First-principles data

According to HSE06 ΔSCF on r²SCAN+rVV10 geometries, a surface F atom (bonded to 2 Hf; 3.1 Å below the adsorbate-free surface's top heavy atom) beside intact adsorbed TaCl5 on fluorinated monoclinic HfO<sub>2</sub>(-111) with a surface F density of 18.3 × 10¹⁴ cm⁻² (coverage 0.76 per nm²) (remark: its lab check passed, but had no case like this; the surface is metastable, as it has a lower form; partly dissociated, with a bond stretched by over 18%; a bond of the surface opens) has a core-level F 1s binding energy (from the vacuum level of the adsorbate-free surface, calibrated to one measured line) of 693.44 eV.

According to r²SCAN ΔSCF on r²SCAN+rVV10 geometries, an F atom (bonded to Cl, and to Ti of the surface) of intact adsorbed ClF3 on hydroxylated anatase TiO2(001), with 4.7 terminal OH per nm² (coverage 0.78 per nm²) (remark: its lab check passed, but had no case like this; the real surface's full reconstruction is left out; partly dissociated, with a bond stretched by over 18%; less sure, as electrons probably drifted into a level that the hole pulls down) has a core-level F 1s binding energy (from the vacuum level of the adsorbate-free surface, calibrated to one measured line) of 691.57 eV.

At the HSE06 ΔSCF on r²SCAN+rVV10 geometries level, an F atom (bonded to B) of intact adsorbed BF3 on clean AlN(10-10) surface (coverage 1.08 per nm²) (remark: its lab check passed, but had no case like this; at best metastable, as a reacted form is lower; a bond of the surface opens) shows a core-level F 1s binding energy (from the vacuum level of the adsorbate-free surface, calibrated to one measured line) of 690.94 eV.

At the PBEsol ΔSCF on r²SCAN+rVV10 geometries level, a surface F atom (bonded to Si of the adsorbate; 0.1 Å above the adsorbate-free surface's top heavy atom) beside reacted SiH2Cl2 (split into ClFH2Si (with F from the slab, with no bond to the surface) and Cl (on Zn)) on fluorinated wurtzite ZnO(10-10), with 11.9 F per nm² (coverage 0.75 per nm²) (remark: its lab check passed, but had no case like this; the surface is metastable, as it has a lower form; other products may be lower) shows a core-level F 1s binding energy (from the vacuum level of the adsorbate-free surface, calibrated to one measured line) of 692.76 eV.